According to DFT-r2SCAN, an O interstitial defect (O$_{\mathrm{i}}$) in Ni1 Si1 in Pnma (alternative low-energy O site with 3 Si neighbours, off-lattice Ni relaxation, 1.17 Å from the closest ideal Ni position) (remark: not checked against measurements) has an energy relative to the most stable r2SCAN site (O with 1 Si and 3 Ni neighbors) excluding zero-point energy of 0.01 eV. According to r2SCAN+rVV10 on rescaled r2SCAN geometries, a P interstitial defect (P$_{\mathrm{i}}$) in Si2 Ti1 in Cmcm (metastable kick-out configuration, P on an Si site with the Si atom pushed out, 3 Si and 4 Ti neighbours, Si relaxed off-lattice, 0.38 Å from nearest ideal Si site) (remark: not checked against measurements; the lowest interstitial has a host atom off its site, which may take a high barrier to reach) has a relative energy above the r2SCAN lowest-energy site, where P has 2 Si and 6 Ti nearest neighbors and host Si atoms are relaxed off their lattice sites, no ZPE of 0.07 eV. At the PBEsol on rescaled r2SCAN geometries level, a B interstitial defect (B$_{\mathrm{i}}$) in Mo1 N1 in Pnma (a further low-energy defect structure, 3 N adjacent to the B atom, which lies 1.65 Å from the closest ideal N site) (remark: not checked against measurements) shows an E − E$_{min}$, E$_{min}$ being r2SCAN's most stable B site (1 N neighbours, host N off its ideal sites), without zero-point correction of -0.32 eV. According to DFT-r2SCAN, a C interstitial defect (C$_{\mathrm{i}}$) in O2 Ru1 in P4$_{2}$/mnm (alternative low-energy C site with 3 O neighbours, off-lattice Ru relaxation, 1.12 Å from the closest ideal Ru position) (remark: not checked against measurements; run without spin, though r2SCAN would give the crystal moments) has an energy relative to the most stable r2SCAN site (C with 4 O neighbors) excluding zero-point energy of 0.08 eV. At the r2SCAN+rVV10 on rescaled r2SCAN geometries level, an I interstitial defect (I$_{\mathrm{i}}$) in Ni3 Si1 in Pm$\bar{3}$m (another low site, I takes a site of Si and pushes that atom out, I next to 11 Ni, one Si atom moved from its own site to a site of Ni, host Ni displaced off the lattice sites, 0.20 Å from the nearest ideal Si site) (remark: not checked against measurements; the lowest interstitial has a host atom off its site, which may take a high barrier to reach; the whole cell distorts with the interstitial, so it may depend much on the cell's size; the small cell strains the interstitial, raising its energy) shows a ΔE above r2SCAN's most stable configuration (I with 12 nearest-neighbour Ni, host Ni and Si off their lattice sites), no ZPE of 0.08 eV. According to DFT-r2SCAN, an I interstitial defect (I$_{\mathrm{i}}$) in Al1 Ni3 in Pm$\bar{3}$m (another low site, I takes a site of Al and pushes that atom out, I next to 12 Ni, one Al atom moved from its own site to a site of Ni, host Ni displaced off the lattice sites, 0.04 Å from the nearest ideal Al site) (remark: not checked against measurements; run without spin, though r2SCAN would give the crystal moments; the lowest interstitial has a host atom off its site, which may take a high barrier to reach; the small cell strains the interstitial, raising its energy) has a relative energy (above r2SCAN's most stable site, which has I next to 12 Ni, one Al atom moved from its own site to a site of Ni, host Ni displaced off the lattice sites; without zero-point energy) of 0.07 eV. At the r2SCAN+rVV10 on rescaled r2SCAN geometries level, interstitial He in TiAl in P4/mmm (another low site, He next to 2 Ti and 2 Al, 1.57 Å from the nearest ideal Ti site) (remark: not checked against measurements; run without spin, though r2SCAN would give the crystal moments) shows an energy relative to the most stable r2SCAN site (He with 1 Ti and 4 Al neighbors) excluding zero-point energy of 0.07 eV. According to DFT-r2SCAN, an O interstitial defect (O$_{\mathrm{i}}$) in B2 Zr1 in P6/mmm (a further low-energy defect structure, 1 B adjacent to the O atom, which lies 1.29 Å from the closest ideal B site) (remark: not checked against measurements) has an energy relative to the most stable r2SCAN site (O with 2 B neighbors) excluding zero-point energy of 0.14 eV. At the PBEsol on rescaled r2SCAN geometries level, a P interstitial defect (P$_{\mathrm{i}}$) in Mo3 Si1 in Pm$\bar{3}$n (another low-energy site, P with 1 Si and 5 Mo neighbors, 1.42 Å from the nearest ideal Si lattice position) (remark: not checked against measurements) shows a relative energy above the r2SCAN lowest-energy site, where P has 1 Si and 3 Mo nearest neighbors and host Si atoms are relaxed off their lattice sites, no ZPE of -0.06 eV. According to PBEsol on rescaled r2SCAN geometries, an I interstitial defect (I$_{\mathrm{i}}$) in Pd in Fm$\bar{3}$m (a further low-energy defect structure, 7 Pd adjacent to the I atom, which lies 1.79 Å from the closest ideal Pd site) (remark: not checked against measurements; run without spin, though r2SCAN would give the crystal moments; the small cell strains the interstitial, raising its energy) has an E − E$_{min}$, E$_{min}$ being r2SCAN's most stable I site (10 Pd neighbours, host Pd off its ideal sites), without zero-point correction of 0.06 eV. At the DFT-r2SCAN level, an O interstitial defect (O$_{\mathrm{i}}$) in C1 Nb1 in Fm$\bar{3}$m (competing low-energy geometry, O_C plus the kicked-out C in an off-lattice position, O coordination: 6 Nb + 1 C, d(O–nearest ideal C site) = 0.36 Å) (remark: not checked against measurements) shows an energy relative to the most stable r2SCAN site (O with 6 Nb and 1 C neighbors, host C displaced off the lattice sites) excluding zero-point energy of 0.08 eV.